When UCuPO(100) in #129 (thickness t = 7.4 Å) is calculated with LDA+U, the work function is 3.84 eV.
We ran PBEsol+DMFT on a substitutional Ti impurity at the Sc site in Sc2FeCo3 in #166 (substitution level 1/8) and found that its largest lasting moment of a d shell in the paramagnet is 1.437 μB and its largest instantaneous moment of a d shell is 2.174 μB.
We ran DFT-r2SCAN on Zn substituting for Li in ferroelectric LiNbO3 in R3c (1 in 8) and found that its lattice constant a is 5.154 Å, its lattice constant c is 13.90 Å, its mean distance from the doped site to its 6 nearest neighbours is 2.146 Å and its change in volume per atom is 0.735 %.
When a substitutional Cl impurity at the O site (next to 2 Hf and 1 Ti) in HfTiO4 in #113 (substitution level 1/16) is calculated with DFT-r2SCAN, the lattice constant a is 4.798 Å, the lattice constant c is 6.261 Å, the mean distance from the doped site to its 3 nearest neighbours is 2.456 Å and the change in volume per atom is 5.109 %.
We ran TASK on Sb substituting for Se in Pb8SSe3Te4 in R-3m (1 in 6) and found that its calculated widest gap near the Fermi level is 1.222 eV and its calculated gap between filled and empty levels is 0.000 eV.
We ran r²SCAN-L on Sc3Au2Al3Zn in #8 (remark: doubtful: it includes the strain energy of another functional's geometry) and found that its energy of mixing from Sc3Au2Zn4 and Sc3Au2Al4 in the C2/m structure is -0.527 meV/atom.
We ran r²SCAN+SOC on a two-dimensional crystal of SnAsTe3 and found that its work function is 4.95 eV.
When ScAgTe2(11-20) in #160 (thickness t = 4.2 Å) is calculated with DFT (LDA), the electron affinity is 4.32 eV.
We ran DFT-HSE06 on Zr2MnPt9 in #123 and found that its largest spin moment on one atom is 4.465 μB.
When Ta4Te3S5 in #6 is calculated with DFT (LDA), the density of states within about 0.4 eV of the Fermi level is 0.570 states/eV per atom.
We ran DFT-HSE06 on a (001)-oriented film of Ag4Cu (~9 Å thick ({111} of the parent cubic lattice), outermost Ag replaced by Au) and found that its density of states within about 0.2 eV of the Fermi level is 0.243 states/eV per atom.
We ran N12 on Ta5Mo(010) in #65 (thickness t = 6.9 Å) and found that its density of states within about 0.2 eV of the Fermi level is 1.261 states/eV per atom.
We ran SevenNet-l3i5+D3(BJ) (machine-learned potential) on Cd5Hg3O8 in P1 and found that its energy of mixing from HgO and CdO in the Pnma structure is 9.048 meV/atom.
We ran DFT-HSE06 on Mg3La4 in P2/m and found that its density of states within about 0.4 eV of the Fermi level is 1.071 states/eV per atom.
We ran r²SCAN+SOC on Sc5GeS5 in #12 and found that its density of states within about 0.4 eV of the Fermi level is 0.219 states/eV per atom.
We ran MACE-MPA-0 (machine-learned potential) on La2Pd6Al(10-11) in #166 (thickness t = 9.6 Å) and found that its surface energy is 1.02 J/m².